{"formula": "N3TaV2", "sg": "R32, No. 155", "xc": "LAK", "density of states N(E) averaged over approximately EF ± 0.4 eV [states/eV per atom]": 0.106, "TaN–VN mixing energy (P-6m2 endmembers as reference) [meV atom⁻¹]": 10.74}
{"formula": "Nb3Rh7(100) surface", "sg": "C2/m, No. 12", "case": "13.7-Å-thick slab", "xc": "PBEsol", "density of states N(E) averaged over approximately EF ± 0.2 eV [states/eV per atom]": 0.722}
{"formula": "TiV3(001) surface", "sg": "P4/nmm, No. 129", "case": "12.5-Å-thick slab", "xc": "r2SCAN", "surface energy σ [J m-2]": 1.5}
{"formula": "Ca2Cu3O5", "sg": "Cmmm, No. 65", "xc": "v2-sregTM", "theoretical electronic band gap [eV]": 0.0}
{"formula": "BiLiSr(100) surface", "sg": "P4/nmm, No. 129", "case": "4.8-Å-thick slab", "xc": "HSE06", "IP [eV]": 3.2}
{"formula": "BrCo2Na5S4", "sg": "I4mm, No. 107", "case": "neutral Na vacancy (14-fold site), 36-atom supercell, referenced to the pure elements", "xc": "PBEsol", "formation energy [eV]": 1.6}
{"formula": "iridium monosilicide (IrSi)", "sg": "P21/c, No. 14", "case": "(010) slab, 20.5-Å-thick slab", "xc": "BEEF-vdW", "density of states N(E) averaged over approximately EF ± 0.2 eV [states/eV per atom]": 0.198}
{"formula": "B2 TcV(110) surface", "case": "10.6-Å-thick slab", "xc": "r2SCAN", "electron work function [eV]": 4.7}
{"formula": "AgCu2Ni(11-20) surface", "sg": "R-3m, No. 166", "case": "7.9-Å-thick slab", "xc": "r2SCAN", "density of states N(E) averaged over approximately EF ± 0.2 eV [states/eV per atom]": 0.498, "near-EF spin polarization [%]": -17.69, "maximum atom-resolved spin moment [Bohr magnetons]": 0.616}
{"formula": "Zn5S2Te3", "sg": "I-4m2", "case": "(100) surface, 8.2 Å film", "xc": "r2SCAN", "surface energy σ [J m-2]": 0.3}
{"formula": "U2BiN2", "sg": "I4/mmm", "xc": "HISS", "theoretical electronic band gap [eV]": 0.0}
{"formula": "TiNi3Si4", "sg": "Pm", "case": "neutral Ni-on-Ti antisite, 32-atom cell, from the pure elements", "xc": "vdW-DF2", "remark": "doubtful: it includes the strain energy of another functional's geometry", "formation energy [eV]": -0.7}
{"formula": "SiSr4Zn3", "sg": "Pmm2, No. 25", "case": "neutral Zn vacancy (site 3 of 3), 32-atom supercell, referenced to the pure elements", "xc": "r2SCAN+rVV10", "remark": "doubtful: it includes the strain energy of another functional's geometry", "formation energy [eV]": 0.8}
{"formula": "ordered LaPd2In0.5Al0.5(10-10) surface", "sg": "P-3m1, No. 164", "case": "11.7-Å-thick slab", "xc": "HSE06", "electron work function [eV]": 3.3}
{"formula": "iridium(III) fluoride (IrF3)", "sg": "R-3c, No. 167", "case": "(11-20) slab, 12.4-Å-thick slab", "xc": "r2SCAN+SOC", "IP [eV]": 6.6}
{"formula": "ordered Cd0.875Zn0.125Se", "sg": "Cm, No. 8", "case": "Cl substitutional on Se (site 1 of 8), site fraction 1/16", "xc": "HSE06", "theoretical largest spacing between adjacent energy levels near the Fermi level [eV]": 1.350, "theoretical energy gap between occupied and unoccupied states [eV]": 0.000}